PBE0-D3(BJ)/SMD//B3LYP-D4 predicts that the aqueous cleavage of the Si-N bond of SiF3-NHSiH3 (a cluster model of silicon nitride) by H3PO4 (6 further explicit waters, etchant at 1 mol/L, associative path) (remark: this method missed its lab check) has a relative free energy ΔG of the adduct INT3 at 25 °C with the separated reactants as reference of -21.7 kJ mol⁻¹, a ΔG(TS4) vs. separated reactants (H transfer, 25 °C) of -12.2 kJ mol⁻¹, a ΔG(INT4) vs. separated reactants (adduct, 25 °C) of -23.2 kJ mol⁻¹, a relative Gibbs energy of transition state 5 (Si–N scission, 25 °C, separated reactants = 0) of 17.7 kJ mol⁻¹ and a free energy of the product complex with respect to the isolated reactants at 25 °C of -40.8 kJ mol⁻¹.